r2SCAN run on BaSi6ON8 (Imm2, no. 44) finished: averaged Ba self-IFC = 57 N/m, averaged Si self-IFC = 603 N/m, averaged O self-IFC = 412 N/m, averaged N self-IFC = 433 N/m
r2SCAN run on magnesium aluminate spinel, at a temperature of 300 K finished: lattice thermal conductivity = 36 W m-1 K-1, monoisotopic lattice thermal conductivity = 36 W m-1 K-1, lattice thermal conductivity including grain-boundary scattering (100 nm grains) = 19 W m-1 K-1, thermal diffusivity due to phonons = 12 mm²/s, isochoric heat capacity per unit volume = 2.89 MJ/(m³ K), heat-capacity-weighted mean anharmonic linewidth relative to frequency (%) = 0.77; vs experimental value: thermal conductivity 14.6 W/(m K) (spinel, 300 K)